Calculated properties

hydroxylated α-cristobalite SiO2(101) (4.9 OH/nm², single silanols), etch step (*O)3Si(OCH3) + H2O(g) → (*O)3Si(OH) + CH3OH(g) (H2O replacing OCH3), 1.63 nm² cell; rev-vdW-DF2//r²SCAN+rVV10 (remark: r2SCAN+rVV10 missed its lab check on barriers); barrier height ΔE‡ above the adsorbed pre-reaction complex 1.54 eV; transition state energy ETS referenced to the free reactants 0.87 eV; energy barrier for the back reaction from the adsorbed product complex 1.36 eV
clean Si(111)-2×2 with adatoms, reaction SiH3Cl(g) → SiH3* + Cl* (dissociative adsorption; SiH3 goes to the Si rest atom and Cl to the Si adatom) at an adatom and the nearest rest atom (bare Si and bare Si), 1.54 nm² cell; r²SCAN+rVV10 (remark: this method missed its lab check on barriers); intrinsic activation energy (adsorbed state to transition state) 0.15 eV; transition state energy ETS referenced to the non-interacting reactants -0.21 eV; Ea (reverse) 1.91 eV; maximum cumulative rise in energy from any state to a later one on the reaction profile, net of any dips 0.15 eV
Ge(100)-(2×1), with one H on each dimer atom, reaction Ge-H* + SiH3Cl → Ge-SiH2Cl* + H2, 1.28 nm² cell; HSE06-D3(BJ)//r²SCAN+rVV10 (remark: r2SCAN+rVV10 missed its lab check on barriers); barrier height measured from the adsorbed state 1.91 eV; ΔETS (vs. separated reactants) 1.51 eV
Si0.5Ge0.5(100)-(2×1) surface, each dimer atom capped by one F, etch step (*Ge)2SiF2 + HF(g) → (*Ge)SiF3 + *GeH (HF breaking the Si-Ge back bond; once the site has reacted with 1 F2), at a site where one Si atom starts bonded to F at 1.58, F at 1.59, Ge at 2.37, Ge at 2.37 Å, 1.22 nm² cell; HSE06-D3(BJ)//r²SCAN+rVV10 with a ωB97M-V cluster correction (remark: r2SCAN+rVV10 missed its lab check on barriers; one random arrangement of the alloy); barrier height measured from the adsorbed state 1.60 eV; apparent activation barrier relative to the separated reactants 1.15 eV; Eb,rev 2.22 eV
β-Si3N4(0001) with 6.0 surface NH2 and 6.0 surface NH species per square nanometre, reaction N-H* + SiH2Cl2 → N-SiH2Cl* + HCl (first ligand exchange), 1.50 nm² cell; HSE06-D3(BJ)//r²SCAN+rVV10 (remark: r2SCAN+rVV10 missed its lab check on barriers; the saddle may be that of another motion); ΔE‡ (from the adsorbed state) 0.36 eV; relative energy of the transition state (zero = separated reactants) -0.35 eV; reverse barrier height with respect to the products in their adsorbed state 0.43 eV; Ea,overall incl. desorption (largest energy increase from any state to a later one) 0.72 eV